Computed values

Formula, Space group, System, Method, Remark, Net magnetic moment [μB/atom]
Fe₄Co, Fmmm, ε_biax = +2% in the (001) plane, PBEsol, -, 2.31
CoNi₂TeO₆, R3, ε_biax = -1.5% in the (0001) plane, PBE, -, 0.30
BiCoO3, Pnma, -, r²SCAN, -, 0.00
CoNiTi₂O₆, R3, +1.2% uniaxial strain parallel to [0001], PBEsol, not the ground state, 0.50
Mn₂CoCuSb₂, R3m, -, SCAN, -, 1.34
V₂STe₂, P6̄m2, shear strain of +5.4% between the [11̄00] and [112̄0] directions, r²SCAN+rVV10, -, 0.64
NbReS₄, P6̄m2, -, PBE, -, 0.04
FeOCl, P2/c, +1% uniaxial strain parallel to [100], rev-vdW-DF2, -, 0.00